DFT results

compound & symmetry & system & theory & remark & calculated band gap [eV] & experiment \\
\hline
hexagonal MgIn2SnO6 & P-6m2 & - & HSE & - & 1.23 & - \\
tetragonal Zr8In4Cd3Ga & I4/mmm & - & SCAN & - & 0.00 & - \\
tetragonal LaSrO2Br & I4mm & - & HSE & - & 4.31 & - \\
hexagonal zinc telluride & P6422 & - & GLLB-SC & - & 0.74 & ZnTe (zincblende, F-43m): band gap 2.28 eV (300 K) \\
cubic UCo2In & Fm-3m & - & r²SCAN & doubtful & 0.00 & - \\
tetragonal TaPt2Al2Ge & I4/mmm & - & HISS+SOC & - & 0.00 & - \\
tetragonal Pt4Rh & I4/m & using the Co4Rh cell parameters & vdW-DF-cx & - & 0.00 & - \\
triclinic C3H20Cl2N2O5Pt & P-1 & 1.5 GPa & HSE06+D3(BJ) & - & 3.77 & - \\
tetragonal Sc5IrIn4 & P4/mmm & +1% (001) biaxial strain & HSE & - & 0.00 & - \\
ScInAl2N4 & P3m1 & -3% uniaxial strain along [0001] & PBE0 & - & 3.76 & - \\
La2Ni4Sb2CN & C2/m & -0.75% uniaxial strain along [010] & r²SCAN & - & 0.00 & - \\
monoclinic AgCu2S2O10 & C2/m & 7.5 GPa & PBEsol+DMFT & - & 0.00 & - \\
trigonal Mn2Co3Zn & P-3m1 & - & PBEsol+DMFT & - & 0.00 & - \\
WIrCoCu & F-43m & at 6 GPa & HSE & - & 0.00 & - \\
trigonal PbHg2Te3 & P-3m1 & 2 GPa & GGA-PBEsol & - & 0.00 & - \\
InBPAs & Pmn21 & - & SCAN & - & 0.48 & - \\
triclinic C10H6Se2 & P-1 & - & r²SCAN+rVV10 & - & 2.31 & - \\
hexagonal CeCu3B2 & P6/mmm & - & r²SCAN & - & 0.00 & - \\
trigonal Fr4K2ICl5 & P-3m1 & - & GGA-PBEsol & - & 3.36 & - \\
orthorhombic CsScSe2 & Immm & 8 GPa & TPSSh & - & 1.89 & - \\
trigonal ScGeIO6 & P312 & using the ScPbIO6 cell parameters & r²SCAN & doubtful: two programs disagree under PBEsol & 2.26 & - \\
rhombohedral In2Ga2Sb3As & R3m & - & HSE & - & 0.00 & - \\
monoclinic C4O6 & P21/c & - & HSE06+D3(BJ) & - & 4.94 & - \\
trigonal cadmium hexafluorozirconate & P-31c & -0.5% (0001) biaxial strain & CAM-B3LYP & - & 11.32 & - \\